When a neutral rhodium vacancy defect in NiRh [I4<sub>1</sub>/amd, No. 141] (rhodium-rich, 36 atoms/cell) is calculated with HSE (remark: doubtful: it includes the strain energy of another functional's geometry), the formation energy is 1.96 eV.
We ran SevenNet-l3i5 (machine-learned potential) on a hafnium atom occupying a zirconium lattice site (11-fold site) in SnZr<sub>2</sub> [P6<sub>3</sub>/mmc, No. 194] (site fraction 1/24) and found that its substitution energy is 0.23 eV.
We ran r²SCAN on Mg<sub>2</sub>SbPO<sub>6</sub> [Cmcm, No. 63] and found that its hole mass (harmonic mean over directions) is 2.438 m_e.
We ran HISS on Al<sub>8</sub>CuRh<sub>2</sub> [C2/m, No. 12] and found that its density of states within about 0.4 eV of the Fermi level is 0.234 states/eV per atom.
When a silicon atom occupying a carbon lattice site (site 2 of 2) in Ga<sub>2</sub>Hf<sub>5</sub>C<sub>3</sub> [C2/m, No. 12] (site fraction 1/9) is calculated with PET-OMat-S (machine-learned potential), the substitution energy is 2.79 eV.
When Sc<sub>4</sub>CSe<sub>3</sub> [I4/mmm, No. 139] is calculated with GGA-PBEsol, the bulk modulus is 95 GPa.
When PbCdCa (10-10) [P-62m, No. 189] (6.7 Å thick film) is calculated with GGA-PBEsol, the surface energy is 0.87 J/m2.
We ran DFT-LDA on a neutral cobalt vacancy defect in Al<sub>3</sub>Co<sub>2</sub> [I4/mmm, No. 139] (supercell of 25 atoms) and found that its density of states within about 0.4 eV of the Fermi level is 0.460 states/eV per atom, its spin polarisation near the Fermi level is 0.97 %, its net spin moment of the cell is 2.267 μB and its largest spin moment on one atom is 0.494 μB.
When Zn<sub>2</sub>Ni<sub>3</sub>Ba [P6/mmm, No. 191] is calculated with DFT-LDA, the density of states within about 0.4 eV of the Fermi level is 0.524 states/eV per atom.
When HgCdRbCsSb<sub>2</sub> [P3m1, No. 156] is calculated with HSE, the computed gap between filled and empty levels is 0.160 eV.
We ran DFT-LDA on Re substituting for Y in Y2BiO2 [I4/mmm] (1 in 10) (remark: doubtful: it includes the strain energy of another functional's geometry) and found that its substitution energy is 8.58 eV.
When Sb substituting for Zn in Hg2Zn2SeTe3 [P-4m2] (1 in 8) is calculated with SevenNet-l3i5 (machine-learned potential), the substitution energy is 1.35 eV.
We ran r²SCAN on the (11-20) surface of Rb3HCl2 [P-3m1] (9.0 Å film) and found that its surface energy is 0.25 J/m2.
When a neutral copper vacancy defect (site 2 of 2) in Cu<sub>3</sub>TiS<sub>4</sub> [I-42m, No. 121] (relative to the pure elements, supercell of 32 atoms) is calculated with GGA-PBEsol, the formation energy is 1.47 eV.
We ran HSE on the (100) surface of Ca3Zn [Pnma] (3.9 Å film) and found that its work function is 2.47 eV.
When CuRbCs<sub>4</sub>Sb<sub>2</sub> (10-10) [R-3m, No. 166] (9.1 Å thick film) is calculated with HSE12 (remark: doubtful: it includes the strain energy of another functional's geometry), the surface energy is 0.21 J/m2.
We ran HSE on the (10-11) surface of AgCu8 [R-3] (3.8 Å film) and found that its computed band gap is 0.00 eV.
We ran r²SCAN on GaIn<sub>3</sub>As<sub>4</sub> (11-20) [P3m1, No. 156] (4.2 Å thick film) and found that its electron affinity is 3.54 eV.
When W<sub>6</sub>V<sub>7</sub>Nb [Pm, No. 6] is calculated with mBEEF (remark: doubtful: it includes the strain energy of another functional's geometry), the energy of mixing from V4W3 and Nb4W3 in the R-3m structure is 12.27 meV/atom.
When a phosphorus atom occupying a sulfur lattice site (2-fold site) in PtGeS<sub>2</sub>Se [C2/m, No. 12] (x_P = 5%) is calculated with MS-PBEl, the net spin moment of the cell is 1 μB and the largest spin moment on one atom is 0.341 μB.
We ran r²SCAN on an indium atom occupying a nickel lattice site in Ni<sub>2</sub>ZrSi<sub>2</sub> [I4/mmm, No. 139] (site fraction 1/10) and found that its lattice constant a is 3.770 Å, its lattice constant c is 9.877 Å, its mean distance from the doped site to its 4 nearest neighbours is 2.506 Å and its change in volume per atom is 3.549 %.
When AuKRbAs (110) [Ama2, No. 40] (4.9 Å thick film) is calculated with r²SCAN, the computed band gap is 0.25 eV.
When VZr<sub>3</sub>HfN<sub>5</sub> [I4mm, No. 107] is calculated with GGA-PBEsol (remark: not the ground state), the lowest optical phonon at the zone centre (negative if imaginary) is 99.58 cm⁻¹.
We ran DFT-LDA on a chlorine atom occupying a bromine lattice site (site 2 of 2) in BiInTl<sub>2</sub>Br<sub>6</sub> [R3, No. 146] (site fraction 1/18) (remark: doubtful: it includes the strain energy of another functional's geometry) and found that its substitution energy is -0.22 eV.
When neutral lithium at an interstitial site in W<sub>3</sub>NbSe<sub>6</sub>Te<sub>2</sub> [Pm, No. 6] (supercell of 24 atoms) is calculated with r2SCAN+rVV10 (remark: doubtful: the cells may differ in a second way, such as a distortion that only some of them made, so their differences needn't come from the stated change), the density of states within about 0.4 eV of the Fermi level is 0.199 states/eV per atom.
When Ni<sub>2</sub>Ba<sub>3</sub>O<sub>6</sub> (101) [I4/mmm, No. 139] (7.6 Å thick film) is calculated with GGA-PBEsol, the net magnetic moment is 0.21 μB/atom.
When Ru<sub>3</sub>TaGe<sub>2</sub> [P4/mmm, No. 123] is calculated with PET-OMAD-S (machine-learned potential), the bulk modulus is 238 GPa.
When a nickel atom occupying a scandium lattice site in rock-salt scandium monosulfide [Fm-3m, No. 225] (site fraction 1/16) is calculated with mBEEF (remark: doubtful: it includes the strain energy of another functional's geometry), the substitution energy is 1.59 eV.
We ran GGA-PBEsol on a scandium atom occupying a zirconium lattice site in PdIr<sub>2</sub>Zr [P4/mmm, No. 123] (site fraction 1/8) and found that its density of states within about 0.4 eV of the Fermi level is 0.685 states/eV per atom.
We ran r2SCAN+rVV10 on a titanium atom occupying a zirconium lattice site in Zr<sub>2</sub>Br<sub>5</sub>Cl [Amm2, No. 38] (site fraction 1/8) (remark: doubtful: it includes the strain energy of another functional's geometry) and found that its substitution energy is 0.36 eV.
We ran r²SCAN on Hf<sub>2</sub>Y<sub>2</sub>N<sub>3</sub> (010) [C2/m, No. 12] (5.0 Å thick film) and found that its surface energy is 2.03 J/m2.
We ran HSE on a sulfur atom occupying an arsenic lattice site in chalcopyrite cadmium tin arsenide (site fraction 1/20) (remark: doubtful: it includes the strain energy of another functional's geometry) and found that its substitution energy is 0.08 eV.